We ran r2SCAN+rVV10 on NiScGa2S5 (space group R3m) and found that its E_form is -1.1 eV atom⁻¹.